crystal  system  method  donor energy level below the bottom of the conduction band [eV]  acceptor energy level EA measured from the top of the valence band [eV]  deepest defect level measured from the nearest band edge [eV]
B1 MgO  carbon in an interstitial position  r2SCAN, against HSE06's band edges  3.62  5.33  2.93